hybrid DFT (HSE06) predicts that orthorhombic Cu3Li2NaTe3 [Imm2] has a net spin moment of 0.00 μB/atom.

DFT (r2SCAN) gives rock-salt lanthanum monosulfide [Fm-3m] a net spin moment of 0.00 μB/atom.

DFT-PBEsol gives orthorhombic Al2CuHo [Cmcm] (remark: 4f moments left out) a net spin moment of 0.00 μB/atom.

r2SCAN+rVV10 predicts that trigonal H6O2SnCl6 [P321] has a net spin moment of 0.00 μB/atom.

r2SCAN+rVV10 gives orthorhombic Ba3I5Cl [Amm2] a net spin moment of 0.00 μB/atom.

DFT (r2SCAN) predicts that α-sodium iridate (remark: the magnetic order is undecided) has a net spin moment of 0.00 μB/atom.

DFT (LDA) gives CdI2-type titanium ditelluride a net spin moment of 0.00 μB/atom.

DFT (r2SCAN) gives tetragonal Ga3Mg5 [I4/mcm] a net spin moment of 0.00 μB/atom.

r2SCAN+rVV10 predicts that B2As4O9 [P63] has a net spin moment of 0.00 μB/atom.

DFT-PBE predicts that ZrTiSn [I4/mmm] has a net spin moment of 0.00 μB/atom.

DFT (r2SCAN) predicts that triclinic In37ZnCdRh5 [P1] has a net spin moment of 0.00 μB/atom.

hybrid DFT (HSE06) predicts that TeO2 [P21/c] has a net spin moment of 0.00 μB/atom.

DFT (r2SCAN) predicts that PrN2 [C2/c] (remark: 4f moments left out) has a net spin moment of 0.00 μB/atom.

DFT (r2SCAN) predicts that monoclinic TiHgNa2O4 [P2/c] has a net spin moment of 0.00 μB/atom.

DFT (r2SCAN) predicts that monoclinic BeLi2GeO4 [Pc] has a net spin moment of 0.00 μB/atom.

r2SCAN+rVV10 predicts that orthorhombic ordered CsBr0.5Cl2.5 [Pmc21] has a net spin moment of 0.00 μB/atom.

r2SCAN+rVV10 gives monoclinic Sr3Ge2N2 [P21/m] a net spin moment of 0.00 μB/atom.

DFT (r2SCAN) predicts that rhombohedral ReAlLi2O6 [R3] has a net spin moment of 0.00 μB/atom.

DFT (r2SCAN) predicts that rhombohedral ReBiCs2O6 [R3] has a net spin moment of 0.00 μB/atom.

r2SCAN+rVV10 predicts that hexagonal Sr2C6P [P-6m2] has a net spin moment of 0.00 μB/atom.

DFT-PBE gives tetragonal BiPtCa2 [P4/mmm] a net spin moment of 0.00 μB/atom.

r2SCAN+rVV10 gives hexagonal HfNd3Sb5 [P63/mcm] (remark: 4f moments left out) a net spin moment of 0.00 μB/atom.

DFT (r2SCAN) predicts that Li8MgNp2O12 [P-1] has a net spin moment of 0.00 μB/atom.

DFT (r2SCAN) predicts that rhombohedral InSc2C [R-3m] has a net spin moment of 0.00 μB/atom.